Zn$_{3}$Mo$_{3}$C in Fd$\bar{3}$m; DFT-r2SCAN; per-atom electron population of the occupied Mo(4d) states 5.4; occupied Mo 4d band center relative to the Fermi level -2.82 eV; per-atom electron population of the occupied Zn(3d) states 9.9; occupied Zn 3d band center relative to the Fermi level -7.74 eV; per-atom electron population of the occupied C(2p) states 3.2; occupied C 2p band center relative to the Fermi level -4.94 eV
GaNiEr$_{3}$S$_{7}$ in P6$_{3}$; DFT-r2SCAN; per-atom electron population of the occupied Er(5d) states 1.8; per-atom electron population of the occupied Ni(3d) states 8.5; barycentre of the filled part of the Ni 3d band referenced to the valence band edge E$_{v}$ -2.25 eV; per-atom electron population of the occupied Ga(4s) states 0.9; barycentre of the filled part of the Ga 4s band referenced to the valence band edge E$_{v}$ -7.95 eV; per-atom electron population of the occupied Ga(4p) states 1.7
Co$_{4}$Ni$_{3}$YO$_{12}$ in Im$\bar{3}$; r2SCAN+U; per-atom electron population of the occupied Y(4d) states 1.1; barycentre of the filled part of the Y 4d band referenced to the valence band edge E$_{v}$ -3.47 eV; per-atom electron population of the occupied Ni(3d) states 8.0; barycentre of the filled part of the Ni 3d band referenced to the valence band edge E$_{v}$ -3.85 eV; per-atom electron population of the occupied Co(3d) states 7.1; barycentre of the filled part of the Co 3d band referenced to the valence band edge E$_{v}$ -2.66 eV
C16H20O3S in Cc; r2SCAN+rVV10; per-atom electron population of the occupied S(3p) states 1.6; barycentre of the filled part of the S 3p band referenced to the valence band edge E$_{v}$ -7.15 eV
C$_{16}$H$_{11}$N$_{2}$OP in P$\bar{1}$; r2SCAN+rVV10; per-atom electron population of the occupied C(2p) states 2.9; barycentre of the filled part of the C 2p band referenced to the valence band edge E$_{v}$ -4.41 eV; per-atom electron population of the occupied H(1s) states 0.7; barycentre of the filled part of the H 1s band referenced to the valence band edge E$_{v}$ -5.40 eV; per-atom electron population of the occupied P(3p) states 1.9; barycentre of the filled part of the P 3p band referenced to the valence band edge E$_{v}$ -5.05 eV
SnAlNb$_{6}$ in Amm2; DFT-r2SCAN; per-atom electron population of the occupied Nb(4d) states 4.3; occupied Nb 4d band center relative to the Fermi level -1.98 eV; per-atom electron population of the occupied Al(3p) states 2.3; occupied Al 3p band center relative to the Fermi level -2.56 eV; per-atom electron population of the occupied Sn(5s) states 1.2; occupied Sn 5s band center relative to the Fermi level -8.62 eV
HfTiAl6 in P4/mmm; DFT-r2SCAN; per-atom electron population of the occupied Hf(5d) states 3.6; occupied Hf 5d band center relative to the Fermi level -2.97 eV; per-atom electron population of the occupied Ti(3d) states 3.2; occupied Ti 3d band center relative to the Fermi level -2.12 eV; per-atom electron population of the occupied Al(3p) states 2.2; occupied Al 3p band center relative to the Fermi level -4.28 eV
Fe$_{5}$Sr$_{4}$BaO$_{15}$ in P4/mmm; r2SCAN+U; per-atom electron population of the occupied Ba(5p) states 5.9; occupied Ba 5p band center relative to the Fermi level -10.16 eV; per-atom electron population of the occupied Fe(3d) states 5.6; occupied Fe 3d band center relative to the Fermi level -6.03 eV; per-atom electron population of the occupied O(2p) states 5.1; occupied O 2p band center relative to the Fermi level -2.51 eV